Calculated properties

We ran DFT-r2SCAN on the tantalum interstitial in rutile TiO2 (P42/mnm) (remark: the spin is unsure; a lower state may be missing; the guest may have taken a host atom's site) and found that its no. of unpaired electrons for defect charge +5 is 0.0.
We ran HSEsol on the hydrogen interstitial neighboring a vacant germanium site in rutile GeO2 (P42/mnm) (energetically preferred configuration in each charge state) (remark: not checked against measurements) and found that its relaxation volume for q = -2, EF at the VBM is 5.5 Å³ and its V_rel (q = -2, EF = CBM) is -11.1 Å³.